LiRhAl2 in Fm-3m, on the lattice of LiRhGa2 by PBEsol → density of states within about 0.2 eV of the Fermi energy 0.371 states/eV per atom, mean Fermi velocity ⟨v_F⟩ 8.174 10⁵ m/s, G_VRH 63.98 GPa, Young's modulus (Voigt–Reuss–Hill average) 164.3 GPa, elastic constant C11 168.2 GPa, elastic constant C12 106.0 GPa
hexagonal ReB2, -1% uniaxial strain along [1-100] by PBEsol → density of states within about 0.2 eV of the Fermi energy 0.213 states/eV per atom, E(ε) − E(0) 1.850 meV/atom, uniaxial stress (+ tensile, − compressive) -6.419 GPa
manganese bismuth telluride (MnBiTe3) in C2/m, no. 12 by vdW-DF-C09 (remark: doubtful) → density of states within about 0.2 eV of the Fermi energy 0.241 states/eV per atom
intermetallic FeCo in Pm-3m, no. 221, on the lattice of FePd by PBEsol → density of states within about 0.2 eV of the Fermi energy 0.572 states/eV per atom, mean Fermi velocity ⟨v_F⟩ 4.068 10⁵ m/s, spin polarisation in the vicinity of the Fermi level -41.18 %, max. atomic spin moment m_s 3.032 Bohr magnetons [experimental value: unstrained Fe0.5Co0.5 (alloy): ordered moment 2.9 μB (for Fe, neutron diffraction)]
intermetallic Ir4Cd in R-3m, no. 166, -0.75% biaxial strain in the (0001) plane by r2SCAN → density of states within about 0.2 eV of the Fermi energy 0.875 states/eV per atom, E(ε) − E(0) 3.426 meV/atom, direction-averaged in-plane stress σ_ip (positive for tension) -4.864 GPa
hafnium zirconium nitride (HfZrN) in Cmmm, no. 65, +2% uniaxial strain along [010], other dimensions held by vdW-DF-cx → density of states within about 0.2 eV of the Fermi energy 0.477 states/eV per atom, E(ε) − E(0) 6.476 meV/atom, uniaxial stress (+ tensile, − compressive) 6.528 GPa
titanium mercury nitride (Ti2HgN2) in P4mm, no. 99 by PBE → density of states within about 0.2 eV of the Fermi energy 0.468 states/eV per atom
Ca2Si2S3Te3 in C2/m by LDA (remark: doubtful) → density of states within about 0.2 eV of the Fermi energy 0.335 states/eV per atom
L11 CuPt in R-3m, no. 166 by PBE (remark: doubtful) → density of states within about 0.2 eV of the Fermi energy 0.414 states/eV per atom
Heusler LiAg2Sn in Fm-3m, no. 225 by r2SCAN → density of states within about 0.2 eV of the Fermi energy 0.228 states/eV per atom, mean Fermi velocity ⟨v_F⟩ 12.34 10⁵ m/s
hafnium molybdenum sulfide (HfMoS5) in I4mm, no. 107 by LAK → density of states within about 0.2 eV of the Fermi energy 0.510 states/eV per atom
Sb1 Se4 V1, two-dimensional structure by RPBE → density of states within about 0.2 eV of the Fermi energy 0.654 states/eV per atom, spin polarisation in the vicinity of the Fermi level 39.99 %, max. atomic spin moment m_s 1.138 Bohr magnetons
tin zirconium sulfide (SnZrS2) in R-3m, no. 166 by LDA → density of states within about 0.2 eV of the Fermi energy 0.548 states/eV per atom, mean Fermi velocity ⟨v_F⟩ 5.654 10⁵ m/s
L21 Co2MnSi by LDA → density of states within about 0.2 eV of the Fermi energy 0.365 states/eV per atom, mean Fermi velocity ⟨v_F⟩ 4.391 10⁵ m/s, spin polarisation in the vicinity of the Fermi level 59.59 %, G_VRH 121.5 GPa, Young's modulus (Voigt–Reuss–Hill average) 315.9 GPa, elastic constant C11 367.2 GPa
hcp Au in P6_3/mmc, no. 194, -1.6% biaxial strain in the (11-20) plane by PBEsol+SOC → density of states within about 0.2 eV of the Fermi energy 0.340 states/eV per atom, mean Fermi velocity ⟨v_F⟩ 11.04 10⁵ m/s
silver copper antimonide (AgCu2Sb) in F-43m, no. 216 by PBEsol → density of states within about 0.2 eV of the Fermi energy 0.336 states/eV per atom, mean Fermi velocity ⟨v_F⟩ 6.284 10⁵ m/s